We ran r2SCAN meta-GGA on V₄W₃Mo₄ in C2/m and found that its nearest neighbours (V–V) is 2.61 Å, its nearest neighbours (V–Mo) is 2.66 Å, its nearest neighbours (V–W) is 2.66 Å and its nearest neighbours (W–Mo) is 2.67 Å.
We ran r2SCAN meta-GGA on Pd₂CuAl in Fm3̄m and found that its nearest neighbours (Pd–Al) is 2.60 Å and its nearest neighbours (Pd–Cu) is 2.60 Å.
When PbNi(SeO₄)₂ in R3̄ is calculated with r2SCAN+U, the nearest neighbours (Se–O) is 1.65 Å, the nearest neighbours (Ni–O) is 2.06 Å and the nearest neighbours (Pb–O) is 2.87 Å.
We ran r2SCAN meta-GGA on Y₂Nb₃Si₄ in P2₁/c and found that its nearest neighbours (Si–Si) is 2.47 Å, its nearest neighbours (Nb–Si) is 2.58 Å and its nearest neighbours (Y–Si) is 2.84 Å.
We ran r2SCAN meta-GGA on SrIrV₂O₈ in P3̄m1 and found that its nearest neighbours (V–O) is 1.64 Å, its nearest neighbours (Ir–O) is 1.95 Å and its nearest neighbours (Sr–O) is 2.64 Å.
We ran r2SCAN meta-GGA on Y4MnGe8 in Pmm2 and found that its nearest neighbours (Mn–Ge) is 2.42 Å, its nearest neighbours (Ge–Ge) is 2.54 Å and its nearest neighbours (Y–Ge) is 2.96 Å.
When SrCeAlS4 in P21/m is calculated with r2SCAN meta-GGA, the nearest neighbours (Al–S) is 2.22 Å, the nearest neighbours (Ce–S) is 2.86 Å and the nearest neighbours (Sr–S) is 2.96 Å.
We ran r2SCAN meta-GGA on SrNi₂Si in P6₃/mmc and found that its nearest neighbours (Ni–Si) is 2.34 Å and its nearest neighbours (Sr–Ni) is 2.98 Å.
We ran r2SCAN+rVV10 on RbCu2TaSe4 in Ama2 and found that its nearest neighbours (Ta–Se) is 2.40 Å, its nearest neighbours (Cu–Se) is 2.42 Å and its nearest neighbours (Rb–Se) is 3.49 Å.
We ran r2SCAN+U on NiRhO₂ in R3̄m and found that its nearest neighbours (Rh–O) is 1.90 Å and its nearest neighbours (Ni–O) is 1.98 Å.
We ran r2SCAN+rVV10 on C₁₆H₂₈N₂NiO₁₀S₄ in P1̄ and found that its nearest neighbours (H–O) is 0.97 Å, its nearest neighbours (N–H) is 1.04 Å, its nearest neighbours (H–C) is 1.09 Å, its nearest neighbours (C–O) is 1.22 Å, its nearest neighbours (C–S) is 1.71 Å and its nearest neighbours (Ni–S) is 2.16 Å.
When K₃ErSc₂Te₆ in C2/m is calculated with r2SCAN+rVV10, the nearest neighbours (Sc–Te) is 2.96 Å, the nearest neighbours (Er–Te) is 3.04 Å and the nearest neighbours (K–Te) is 3.42 Å.
We ran r2SCAN+rVV10 on YIrBi in F4̄3m and found that its nearest neighbours (Ir–Bi) is 2.87 Å and its nearest neighbours (Y–Ir) is 2.87 Å.
When Sr3Ni4Sb4 in I-43m is calculated with r2SCAN meta-GGA, the nearest neighbours (Ni–Sb) is 2.52 Å and the nearest neighbours (Sr–Sb) is 3.25 Å.
When BaSn₄Bi in Immm is calculated with r2SCAN meta-GGA, the nearest neighbours (Sn–Sn) is 2.93 Å, the nearest neighbours (Sn–Bi) is 3.35 Å and the nearest neighbours (Ba–Bi) is 3.69 Å.
We ran r2SCAN meta-GGA on CrNiP₂ in Pmc2₁ and found that its nearest neighbours (Ni–P) is 2.26 Å and its nearest neighbours (Cr–P) is 2.27 Å.
When ScZr₁₂Zn₃ in P4/mmm is calculated with r2SCAN meta-GGA, the nearest neighbours (Zr–Zr) is 3.05 Å, the nearest neighbours (Zr–Zn) is 3.06 Å and the nearest neighbours (Sc–Zr) is 3.11 Å.
When chromium in Im3̄m is calculated with r2SCAN meta-GGA, the nearest neighbours (Cr–Cr) is 2.56 Å.
We ran r2SCAN+rVV10 on NaCe₃Se₄ in Pm3̄m and found that its nearest neighbours (Ce–Se) is 3.00 Å and its nearest neighbours (Na–Se) is 3.00 Å.
We ran r2SCAN meta-GGA on MgPd₃Zn₃ in R3̄m and found that its nearest neighbours (Pd–Zn) is 2.58 Å and its nearest neighbours (Mg–Pd) is 2.63 Å.
When BaSrAs₃ in Cmmm is calculated with r2SCAN+rVV10, the nearest neighbours (As–As) is 2.58 Å, the nearest neighbours (Sr–As) is 3.23 Å and the nearest neighbours (Ba–As) is 3.41 Å.
We ran r2SCAN meta-GGA on WMo₂Fe in Cmm2 and found that its nearest neighbours (Mo–Fe) is 2.61 Å, its nearest neighbours (W–Fe) is 2.61 Å and its nearest neighbours (Mo–Mo) is 2.68 Å.
We ran r2SCAN+rVV10 on Na₂AgPaSe₄ in P2/m and found that its nearest neighbours (Pa–Se) is 2.70 Å, its nearest neighbours (Ag–Se) is 2.82 Å and its nearest neighbours (Na–Se) is 2.89 Å.
When RbNaCaCl₄ in Imma is calculated with r2SCAN+rVV10, the nearest neighbours (Ca–Cl) is 2.73 Å, the nearest neighbours (Na–Cl) is 2.82 Å and the nearest neighbours (Rb–Cl) is 3.06 Å.